Simulation summary

Compound; Symmetry; Case; Functional; Remark; Calculated band gap [eV]; lab value
C14H8Se2; P21/c; +2% biaxial strain in the (100) plane, other dimensions held; HSE06+D3(BJ); -; 3.17; -
Ru2Al3; I4/mmm, #139; -1% biaxial strain in the (001) plane; DFT (r2SCAN); -; 0.00; -
RbCr5S8; C2/m, #12; +1.5% biaxial strain in the (001) plane, other dimensions held; AM05; -; 0.29; -
Fr3YLu2S6; C2/m; at 2 GPa; hybrid DFT (HSE06); -; 2.90; -
In2Al3P5; R3m; -; DFT (r2SCAN); -; 1.62; -
Ta2Ag3; I4/mmm, #139; on the lattice of Ta2Cu3; hybrid DFT (HSE06); -; 0.00; -
inverse perovskite Sr3GeO; Pnma, #62; +2.4% uniaxial strain along [010]; hybrid DFT (HSE06); doubtful: the k-mesh, or the interpolation on it, may be too coarse; 0.75; -
C28H26N4S4; P-1, #2; at 1.5 GPa; HSE06+D3(BJ); -; 1.19; -
Nb4Ni3PtSi8; I-42m, #121; -; DFT (r2SCAN); -; 0.00; -
K2SiAsP; Ima2; -0.8% uniaxial strain along [001]; hybrid DFT (HSE06); -; 1.86; -
CdI2-type SiS2; -; -; HSE06+D3(BJ); -; 2.24; -
SrCaAu2In2; P-3m1, #164; -; hybrid DFT (HSE06); -; 0.00; -
CoCu4Al5; C2/m, #12; -; hybrid DFT (HSE06); -; 0.00; -
Be2Ag4SiGeSe8; Amm2, #38; -; DFT (r2SCAN); -; 0.44; -
C6Cl4O2; P21/c; at 3 GPa; DD-PBE0; -; 2.90; -
C7H8N4S; P21, #4; at 1 GPa; HSE06+D3; -; 3.50; -
Zr2TiAg3; P4/mmm, #123; on the lattice of Zr2TiZn3; hybrid DFT (HSE06); -; 0.00; -
Pd3Cu7; C2/m; +2.4% uniaxial strain along [001], other dimensions held; DFT-PBEsol; -; 0.00; -
Cr2B; I4/mcm, #140; -2% biaxial strain in the (001) plane; MS-PBEl; -; 0.00; unstrained Cr2B (tetragonal, I4/mcm): band gap 0 eV (metallic, no gap)
PdNi2Al; P4/mmm; -; DFT-PBEsol; -; 0.00; -
HfIrNiSi2; Cccm, #66; on the lattice of HfCoNiSi2; DFT-PBEsol; -; 0.00; -
Mn5Pb2Al; I4/mmm; -; PBEsol+DMFT; -; 0.00; -
NiAu; R-3m; on the lattice of PdAu; DFT-PBEsol; -; 0.00; -
Mg4Ta2Pd3Pt3; P4/mmm, #123; -; HSE12s; -; 0.00; -